First-principles data

Task: estimate the RPBE result for Mn on an Al site at the Σ7 (321)[-111] symmetric tilt grain boundary of CsCl-structured RuAl (1.00 nm² per solute atom) (remark: not checked against measurements).
Answer: segregation energy from a substitutional site in bulk RuAl (negative if bound) (most stable site) -0.01 eV